Simulation summary

At the HSE06 level, hydrogen interstitial near the heterointerface of an amorphous HfO2 film on amorphous SiO2 (3.4 Å from interface 1 in a-SiO2, bonded to 1 O for q = +1 and to 1 Si for q = -1) (remark: one site in one model; this method missed its lab check) shows a Fermi contact coupling of 1H at the atom carrying the most spin, charge state 0 of 1285.1 MHz.